reaction Ru(CO)₂(NH₃)⁺(g) → Ru(CO)(NH₃)(g) + CO⁺(g) | ωB97M-V//ωB97X-D3(BJ) (remark: not checked against measurements; unsure, as CCSD(T) disagrees) | dissociation energy at 0 K 9.56 eV
gas-phase dissociation HfF(NMe2)3⁺ → Hf(NMe2)3⁺ + F | ωB97M-V//ωB97X-D3(BJ) (remark: not checked against measurements) | dissociation energy at 0 K 5.04 eV
gas-phase dissociation PCl2(NEtMe)⁻ → PCl2⁻ + NEtMe | ωB97M-V//ωB97X-D3(BJ) (remark: not checked against measurements) | dissociation energy at 0 K 2.25 eV
loss of H⁺ from gas-phase InH₂(OH)⁺ leaving neutral InH(OH) | ωB97M-V//ωB97X-D3(BJ) (remark: not checked against measurements) | dissociation energy at 0 K 6.66 eV
gas-phase fragmentation of the BCl₂(NSi₂H₆)⁻ anion to BCl₂⁻ and neutral NSi₂H₆ | ωB97M-V//ωB97X-D3(BJ) (remark: not checked against measurements; the ion is at best metastable) | dissociation energy at 0 K 4.41 eV
gas-phase cleavage of the parent ion MoSCl₂⁺ into the fragment ion MoSCl⁺ and atomic Cl | ωB97M-V//ωB97X-D3(BJ) (remark: not checked against measurements) | dissociation energy at 0 K 3.54 eV
gas-phase dissociation ZrCp(NH2)2⁺ → ZrCp(NH2) + NH2⁺ | ωB97M-V//ωB97X-D3(BJ) (remark: not checked against measurements) | dissociation energy at 0 K 9.91 eV
gas-phase dissociation AlH3(CO)⁺ (in loosely held pieces) → AlH2(CO) + H⁺ | ωB97M-V//ωB97X-D3(BJ) (remark: not checked against measurements) | dissociation energy at 0 K 7.70 eV
loss of Br⁺ from gas-phase IrCl₃Br⁺ leaving neutral IrCl₃ | ωB97M-V//ωB97X-D3(BJ) (remark: not checked against measurements; includes a large, rough spin-orbit shift) | dissociation energy at 0 K 3.99 eV
gas-phase dissociation GaH2(NMe3)⁺ → GaH2 + NMe3⁺ | ωB97M-V//ωB97X-D3(BJ) (remark: not checked against measurements) | dissociation energy at 0 K 3.34 eV
gas-phase dissociation InMe2Cl⁻ → InMeCl⁻ + CH3 | ωB97M-V//ωB97X-D3(BJ) (remark: not checked against measurements) | dissociation energy at 0 K 1.41 eV
gas-phase dissociation TiCl2(NMe2)2⁻ → TiCl(NMe2)2⁻ + Cl | ωB97M-V//ωB97X-D3(BJ) (remark: not checked against measurements; a ground state's spin is unsure) | dissociation energy at 0 K 5.39 eV
gas-phase reaction La(SH)⁻ → La⁻ + SH | ωB97M-V//ωB97X-D3(BJ) (remark: not checked against measurements; an atom's spin-orbit lowering may be too small) | dissociation energy at 0 K 4.37 eV
gas-phase dissociation HfEtCl2⁻ → HfEtCl + Cl⁻ | ωB97M-V//ωB97X-D3(BJ) (remark: not checked against measurements; the spin-orbit correction may lower a closed shell slightly too much) | dissociation energy at 0 K 2.60 eV
gas-phase dissociation B(iPr)Cl2⁻ → BCl2⁻ + iPr | ωB97M-V//ωB97X-D3(BJ) (remark: not checked against measurements) | dissociation energy at 0 K 2.91 eV
the gas-phase dissociation OsCl3⁻ → OsCl2 + Cl⁻ | ωB97M-V//ωB97X-D3(BJ) (remark: not checked against measurements) | dissociation energy at 0 K 2.44 eV
loss of H⁺ from gas-phase SnHCl₂⁺ leaving neutral SnCl₂ | ωB97M-V//ωB97X-D3(BJ) (remark: not checked against measurements) | dissociation energy at 0 K 6.29 eV
gas-phase dissociation ZnMeEt⁺ → ZnEt⁺ + CH3 | ωB97M-V//ωB97X-D3(BJ) (remark: not checked against measurements) | dissociation energy at 0 K 1.62 eV
loss of Br⁺ from gas-phase IrCl₂Br₂⁺ leaving neutral IrCl₂Br | ωB97M-V//ωB97X-D3(BJ) (remark: not checked against measurements) | dissociation energy at 0 K 4.13 eV
gas-phase dissociation InH(NEtMe)⁺ → In(NEtMe)⁺ + H | ωB97M-V//ωB97X-D3(BJ) (remark: not checked against measurements) | dissociation energy at 0 K 1.69 eV
loss of Cl⁺ from gas-phase WF₂Cl⁺ leaving neutral WF₂ | ωB97M-V//ωB97X-D3(BJ) (remark: not checked against measurements; a ground state's spin is unsure) | dissociation energy at 0 K 8.39 eV
gas-phase dissociation MoCp(allyl)(CO)⁻ → Mo(allyl)(CO) + Cp⁻ | ωB97M-V//ωB97X-D3(BJ) (remark: not checked against measurements; a ground state's spin is unsure) | dissociation energy at 0 K 4.07 eV
gas-phase dissociation SnMe2Cl2⁻ → SnMeCl2 + CH3⁻ | ωB97M-V//ωB97X-D3(BJ) (remark: not checked against measurements) | dissociation energy at 0 K 4.00 eV
gas-phase dissociation SiBr(OMe)3⁺ → SiBr(OMe)2⁺ + OCH3 | ωB97M-V//ωB97X-D3(BJ) (remark: not checked against measurements) | dissociation energy at 0 K 1.90 eV
the gas-phase dissociation CH2SH⁺ → H2CS + H⁺, parent molecule: sulfanylmethyl radical | ωB97M-V//ωB97X-D3(BJ) (remark: not checked against measurements) | dissociation energy at 0 K 7.82 eV
gas-phase dissociation Ti(C5Me5)(OMe)⁻ → Ti(C5Me5) + OCH3⁻ | ωB97M-V//ωB97X-D3(BJ) (remark: not checked against measurements; a ground state's spin is unsure; more diffuse functions might bind the anion more) | dissociation energy at 0 K 3.65 eV
gas-phase dissociation ZnH(iPr)⁺ → ZnH⁺ + iPr | ωB97M-V//ωB97X-D3(BJ) (remark: not checked against measurements) | dissociation energy at 0 K 2.15 eV
gas-phase dissociation AlF3(PMe3)⁻ (in loosely held pieces) → AlF2(PMe3) + F⁻ | ωB97M-V//ωB97X-D3(BJ) (remark: not checked against measurements; the ion is at best metastable; a dipole-bound anion wouldn't show in this basis) | dissociation energy at 0 K 3.46 eV
gas-phase dissociation BH2(SiMe3)⁺ (rearranged) → BH(SiMe3)⁺ + H | ωB97M-V//ωB97X-D3(BJ) (remark: not checked against measurements) | dissociation energy at 0 K 2.83 eV
gas-phase dissociation AlH2(iBu)⁻ → AlH2⁻ + iBu | ωB97M-V//ωB97X-D3(BJ) (remark: not checked against measurements) | dissociation energy at 0 K 2.41 eV
unimolecular decomposition NiOF⁻ → O + NiF⁻ in vacuum | ωB97M-V//ωB97X-D3(BJ) (remark: not checked against measurements; unsure, as CCSD(T) disagrees; a ground state's spin is unsure; an electronic state is unsure) | dissociation energy at 0 K 5.40 eV
gas-phase dissociation EtSH⁺ → CH2SH + CH3⁺, parent molecule: ethanethiol | ωB97M-V//ωB97X-D3(BJ) (remark: not checked against measurements) | dissociation energy at 0 K 4.11 eV